δ-Y2S3, on the r2SCAN structure by G₀W₀@r²SCAN, plus r²SCAN's shift by spin-orbit coupling → calculated E_gap 2.90 eV [experiment: band gap = 2.58 eV (monoclinic)]
beta-Ge3N4 by SCAN → calculated E_gap 2.44 eV
Ba3ThSe7 [Imm2, No. 44] by HSE06+D3 → calculated E_gap 1.69 eV
KSi2P3 [C2/c, No. 15], on the r2SCAN structure by LAK → calculated E_gap 1.51 eV